r2SCAN+rVV10 gives substitutional Ru on the N site (Ru_N) in freestanding monolayer h-BN a favored charge state with the Fermi energy at the gap centre of 0.00 e.
rev-vdW-DF2 predicts that a pair of chlorine atoms replacing neighboring sulfur atoms on opposite faces of a free-standing 2H-phase WS2 monolayer has a favored charge state with the Fermi energy at the gap centre of 0.00 e.
rev-vdW-DF2 with HSE06 band edges predicts that silver incorporated on the titanium sublattice in lead zirconate titanate 50/50 (Pb2ZrTiO6) in No. 160 (chemical potentials referenced to the elemental phases) (remark: not checked against measurements) has a preferred defect charge q with the electron chemical potential at mid-gap of -3 e.
rev-vdW-DF2 predicts that Ga_ad on free-standing ML 2H-MoTe2 has a favored charge state with the Fermi energy at the gap centre of 1 e.
DFT-HSE06 predicts that titanium substituting for molybdenum in a free-standing 2H Janus MoSSe single layer (remark: a charge is only barely stable) has a favored charge state with the Fermi energy at the gap centre of -1 e, a most positive stable charge state of 1 e and a smallest stable q (signed) of -2 e.
DFT-HSE06 gives K adatom on a freestanding 1T-phase HfSe2 monolayer a favored charge state with the Fermi energy at the gap centre of 1 e, a most positive stable charge state of 1 e and a smallest stable q (signed) of 0.00 e.
r2SCAN+rVV10 predicts that Zr_Mo–H_ad complex in free-standing monolayer 2H-MoSe2 has a favored charge state with the Fermi energy at the gap centre of -1 e.